[r²SCAN with HSE06 band edges] monoclinic AlCaO5Ta [C2/c], N replacing O, Wyckoff site 4e at 0, 0.07, 0.25, growth conditions giving the lowest defect formation energy (remark: further charges may be stable): formation energy with Fermi level at valence band top (charge +3) = -2.52 eV, formation energy with Fermi level at valence band top (charge +2) = -1.14 eV, formation energy with Fermi level at valence band top (charge +1) = 0.67 eV, formation energy with Fermi level at valence band top (charge 0) = 2.41 eV, formation energy with Fermi level at valence band top (charge -1) = 4.62 eV
[r²SCAN+rVV10 on a learned potential's paths] cubic GaIn7P8 [F-43m], migration of the In interstitial, ion charge: 3, path: the easiest: migration barrier = 0.93 eV
[DFT-HSE06] monoclinic H6Li2O6Sn [P21/c], (011) surface, terminated by a half-occupied layer of H, with Li beneath, from the bulk band edges: electron affinity = 1.46 eV
[r²SCAN with HSE06 band edges] GaAl2N3 [Cc], Si on Ga's site, in the growth that favours it most: formation energy with Fermi level in mid gap = -0.35 eV
[DFT-HSE06] hafnon (HfO4Si), complex of an O monovacancy and Al replacing Si: transition level above valence band (-1/-2) = 6.87 eV, transition level below conduction band (-1/-2) = 0.37 eV, transition level above valence band (-2/-3) = 6.96 eV, transition level below conduction band (-2/-3) = 0.28 eV
[DFT-r2SCAN] Si2N2O [Cmc21], F on O's site next to a vacancy of N (remark: F_O–v_N can rearrange into a lower defect; v_N(0) can rearrange into a lower defect; v_N can rearrange into a lower defect): binding energy (positive if they attract) (F_O(-1) + v_N(0) → F_O–v_N(-1)) = 1.33 eV
[DFT-HSE06] monoclinic BaMn2O7Si2 [C2/c], (001) surface, MnO-terminated, with O beneath, from the bulk band edges: ionization potential = 5.50 eV
[DFT-r2SCAN] tetragonal BaCe2FeS5 [I4/mcm], (213) surface, BaFeS-terminated, with Ce beneath: work function = 3.39 eV
[DFT-HSE06] cubic Ba2HfO6Pt [Fm-3m], (111) surface, terminated by a half-occupied layer of Pt, with BaO3 beneath, from the bulk band edges: ionization potential = 5.21 eV
[DFT-r2SCAN] clinoenstatite (MgSiO3) [P21/c], (110) surface, ending in 2 O over 2 Mg: surface energy = 1.12 J/m2
[DFT-HSE06] tetradymite (Bi2STe2), H interstitial: transition level above valence band (+1/0) = 0.78 eV, transition level below conduction band (+1/0) = 0.00 eV
[DFT-r2SCAN] Aurivillius-phase Bi2O9W2 [Pbcn], (310) surface, terminated by O (out of 3 O), with O, W, Bi, O, 2 O, 2 O (out of 3 O) and O beneath, from the bulk band edges: ionization potential = 7.67 eV
[r²SCAN with HSE06 band edges] orthorhombic B2CaLi4O6 [Pnnm], Be replacing B, under the most favorable growth conditions for the defect: formation energy with Fermi level at valence band top (charge +1) = 1.19 eV, formation energy with Fermi level at valence band top (charge 0) = 1.74 eV, formation energy with Fermi level at valence band top (charge -1) = 3.24 eV
[DFT-r2SCAN] La6FeCoIn2 [I4mm], (110) surface, ending in La2In2 over La4FeCo: work function = 2.86 eV
[r²SCAN with HSE06 band edges] SnGeO4 [Cmmm], interstitial H, in the growth that favours it most: formation energy with Fermi level at valence band top (charge +1) = -1.83 eV, formation energy with Fermi level at valence band top (charge 0) = 1.12 eV
[r²SCAN+rVV10 with HSE06 band edges] rhombohedral KS2Tb [R-3m], P replacing S, under the most favorable growth conditions for the defect (remark: further charges may be stable): formation energy with Fermi level at valence band top (charge +3) = -0.26 eV, formation energy with Fermi level at valence band top (charge +2) = 0.27 eV, formation energy with Fermi level at valence band top (charge +1) = 0.91 eV, formation energy with Fermi level at valence band top (charge 0) = 1.46 eV, formation energy with Fermi level at valence band top (charge -1) = 2.96 eV
[r²SCAN with HSE06 band edges] orthorhombic IrPTe [Pbca], H interstitial: transition level above valence band (+1/-1) = 1.16 eV, transition level below conduction band (+1/-1) = 0.38 eV
[DFT-r2SCAN] Hf5Ge0.75Sn2.25 [P63/mcm], random-alloy phase: volume = 21.1 Å³/atom
[r²SCAN with HSE06 band edges] tetragonal CuInS4Si [I-4], Mg replacing In (remark: further charges may be stable): transition level above valence band (0/-1) = 0.52 eV, transition level below conduction band (0/-1) = 2.19 eV
[DFT-r2SCAN] trigonal BaO6Sb2 [P-31m], (0001) surface, terminated by a half-occupied layer of Ba, with 3 O beneath: outer atoms move out from slab middle (Ba) = -0.46 Å
[DFT-r2SCAN] triclinic HK2S4SbZn [P-1], small electron polaron: trapping energy = 0.64 eV, level below conduction band = 1.73 eV, distortion energy = 1.09 eV
[DFT-r2SCAN] Sc2Pt [Pnma], (101) surface, ending in Pt over Sc: surface energy = 1.48 J/m2
[r²SCAN with HSE06 band edges] anatase (O2Ti), La replacing Ti: emission width at 300 K (electron capture at charge 0) = 0.72 eV
[DFT-r2SCAN] CeIr2 [Fd-3m], (110) surface, ending in half a plane of Ir over CeIr: surface energy = 1.84 J/m2